DFT results

Task: estimate the SevenNet-0 (machine-learned potential) result for Ga₂PtZr₆ in P-62m.
Answer: lowest zone-center optical phonon frequency (negative if imaginary) 48.04 cm^-1

Task: estimate the LDA result for PbSiF₆ in R-3 (-0.5% biaxial strain in the (10-10) plane).
Answer: volume per atom 12.5 Å³ per atom

Task: estimate the PBEsol+D3(BJ)+U result for InCu₃Sr₂O₇ in Pmmm.
Answer: calculated band gap Eg 0.00 eV

Q: What does PBEsol give for VHfO₄ in Pc?
A: The volume per atom is 10.4 Å³ per atom.

Task: estimate the PET-MAD-S 1.6 (machine-learned potential) result for CaSrO₂ in R-3m (at 4 GPa).
Answer: compression modulus 108 GPa

Task: estimate the PBEsol result for KEuHfNbO6 in P42/mmc.
Answer: ΔEf -2.98 eV atom⁻¹

Task: estimate the PBEsol result for Al₂In₃P₅ in Imm2.
Answer: directionally averaged hole effective mass (harmonic mean) 0.235 m_0, Voigt–Reuss–Hill shear modulus 37.05 GPa, Hill-averaged Young's modulus 95.36 GPa, Poisson's ratio (Voigt–Reuss–Hill average) 0.287 and empirically predicted hardness HV 5.595 GPa

Task: estimate the rev-vdW-DF2 result for InGaO2 in P4mm.
Answer: volume per atom 16.3 Å³ per atom